When Cs<sub>2</sub>AgAuBr<sub>3</sub>Cl<sub>3</sub> in Fmm2, orthorhombic is calculated with MACE-MPA-0 (machine-learned potential), the maximum phonon frequency at Γ (simulation cell) is 312.4 cm-1 and the E<sub>mix</sub> (ref. Cs<sub>2</sub>AgAuCl<sub>6</sub> and Cs<sub>2</sub>AgAuBr<sub>6</sub>, both I4/mmm) is 4.63 meV atom⁻¹.

When BiSbGa<sub>2</sub>O<sub>6</sub> in Cm, monoclinic is calculated with MACE-MPA-0 (machine-learned potential), the maximum phonon frequency at Γ (simulation cell) is 655.5 cm-1.